Ca on La's site next to Hf on Al's site in rhombohedral LaAlO3 [R-3c] (charge 0) was studied in r²SCAN (remark: such values missed their lab check), where its initial-state O 1s binding-energy shift from the perfect crystal (one atom 3.2 Å from the defect's centre, the higher in value of 2 sorts there) equals 0.36 eV, its initial-state O 1s binding-energy shift from the perfect crystal (one atom 3.3 Å from the defect's centre, the lower in value of 2 sorts there) equals -0.16 eV, its initial-state O 1s binding-energy shift from the perfect crystal (one atom 3.3 Å from the defect's centre, the higher in value of 2 sorts there) equals 0.36 eV, its initial-state O 1s binding-energy shift from the perfect crystal (one atom 3.4 Å from the defect's centre) equals 0.32 eV, its initial-state O 1s binding-energy shift from the perfect crystal (one atom 3.9 Å from the defect's centre) equals -0.14 eV and its initial-state O 1s binding-energy shift from the perfect crystal (one atom 4.0 Å from the defect's centre) equals -0.08 eV.
Within r²SCAN, a germanium substitutional on yttrium paired with a hafnium substitutional on yttrium (Ge_{Y}–Hf_{Y}) in bixbyite O₃Y₂ (Q = -2 e, one Y site with CN = 6, d(Y–O) = 2.28 Å, the other with CN = 6, d(Y–O) = 2.25–2.33 Å) (remark: such values missed their lab check) is found to have an initial-state O 1s binding-energy shift from the perfect crystal (one atom 1.5 Å from the defect's centre) of -0.86 eV, an initial-state O 1s binding-energy shift from the perfect crystal (one atom 1.9 Å from the defect's centre) of -0.63 eV, an initial-state O 1s binding-energy shift from the perfect crystal (mean over 3 atoms 2.9 Å from the defect's centre) of -0.19 eV, an initial-state O 1s binding-energy shift from the perfect crystal (one atom 3.4 Å from the defect's centre) of -1.03 eV, an initial-state O 1s binding-energy shift from the perfect crystal (one atom 3.7 Å from the defect's centre) of -0.34 eV and an initial-state O 1s binding-energy shift from the perfect crystal (one atom 3.8 Å from the defect's centre) of -0.28 eV.
An aluminum substitutional on gallium paired with a beryllium substitutional on gallium (Al_{Ga}–Be_{Ga}) in β-Ga₂O₃ (q = -1, 6-fold and 4-fold coordinated Ga sites, host Ga–O bond lengths 1.94–2.07 Å and 1.84–1.87 Å, respectively) was studied in r²SCAN (remark: such values missed their lab check), where its initial-state O 1s binding-energy shift from the perfect crystal (one atom 3.0 Å from the defect's centre) equals -1.03 eV and its initial-state O 1s binding-energy shift from the perfect crystal (one atom 3.5 Å from the defect's centre) equals -0.49 eV.
Within r²SCAN, an aluminum substitutional on magnesium paired with a nitrogen substitutional on oxygen (Al_{Mg}–N_{O}) in B1 MgO (net charge 0 e) (remark: such values missed their lab check) is found to have an initial-state O 1s binding-energy shift from the perfect crystal (mean over 4 atoms 2.3 Å from the defect's centre) of 0.27 eV and an initial-state O 1s binding-energy shift from the perfect crystal (one atom 3.0 Å from the defect's centre) of 0.33 eV.
C on O's site next to W on Hf's site in HfZrO4 [Pc] (polar orthorhombic phase, Hf and Zr in alternate (001) planes, charge 0, on the O site with 2 Hf at 2.04 to 2.13 Å and 1 Zr at 2.17 Å) was studied in r²SCAN (remark: such values missed their lab check), where its initial-state O 1s binding-energy shift from the perfect crystal (one atom 2.2 Å from the defect's centre) equals 0.24 eV, its initial-state O 1s binding-energy shift from the perfect crystal (one atom 2.3 Å from the defect's centre) equals 0.49 eV, its initial-state O 1s binding-energy shift from the perfect crystal (one atom 2.4 Å from the defect's centre) equals 0.04 eV, its initial-state O 1s binding-energy shift from the perfect crystal (one atom 2.5 Å from the defect's centre) equals 0.26 eV, its initial-state O 1s binding-energy shift from the perfect crystal (one atom 2.6 Å from the defect's centre) equals 0.28 eV and its initial-state O 1s binding-energy shift from the perfect crystal (one atom 3.0 Å from the defect's centre) equals -0.06 eV.
Within r²SCAN, a tin substitutional on hafnium paired with a tantalum substitutional on hafnium (Sn_{Hf}–Ta_{Hf}) in m-HfO₂ (net charge +1 e) (remark: such values missed their lab check) is found to have an initial-state O 1s binding-energy shift from the perfect crystal (one atom 1.1 Å from the defect's centre) of 0.68 eV, an initial-state O 1s binding-energy shift from the perfect crystal (one atom 1.5 Å from the defect's centre) of 0.29 eV, an initial-state O 1s binding-energy shift from the perfect crystal (one atom 2.5 Å from the defect's centre) of 0.77 eV, an initial-state O 1s binding-energy shift from the perfect crystal (one atom 2.6 Å from the defect's centre) of 0.47 eV, an initial-state O 1s binding-energy shift from the perfect crystal (mean over 2 atoms 2.8 Å from the defect's centre) of 0.28 eV and an initial-state O 1s binding-energy shift from the perfect crystal (one atom 3.0 Å from the defect's centre) of 0.58 eV.
Within r²SCAN, C on O's site next to Ta on Zr's site in monoclinic ZrO2 [P21/c] (charge -1, on the O site with 4 Zr at 2.15 to 2.27 Å) (remark: such values missed their lab check) is found to have an initial-state O 1s binding-energy shift from the perfect crystal (one atom 3.4 Å from the defect's centre, the lower in value of 2 sorts there) of -0.29 eV, an initial-state O 1s binding-energy shift from the perfect crystal (one atom 3.4 Å from the defect's centre, the higher in value of 2 sorts there) of -0.20 eV, an initial-state O 1s binding-energy shift from the perfect crystal (one atom 3.5 Å from the defect's centre) of -0.20 eV, an initial-state O 1s binding-energy shift from the perfect crystal (one atom 3.7 Å from the defect's centre) of -0.21 eV, an initial-state O 1s binding-energy shift from the perfect crystal (one atom 4.4 Å from the defect's centre) of -0.26 eV and an initial-state O 1s binding-energy shift from the perfect crystal (one atom 4.7 Å from the defect's centre) of -0.30 eV.
Y on Al's site next to Zr on Al's site in α-Al2O3 [R-3c] (charge +1) was studied in r²SCAN (remark: such values missed their lab check), where its initial-state O 1s binding-energy shift from the perfect crystal (mean over 3 atoms 1.6 Å from the defect's centre) equals 0.44 eV, its initial-state O 1s binding-energy shift from the perfect crystal (mean over 3 atoms 2.8 Å from the defect's centre) equals 0.06 eV, its initial-state O 1s binding-energy shift from the perfect crystal (mean over 3 atoms 3.0 Å from the defect's centre) equals 0.77 eV and its initial-state O 1s binding-energy shift from the perfect crystal (mean over 3 atoms 4.4 Å from the defect's centre) equals 0.50 eV.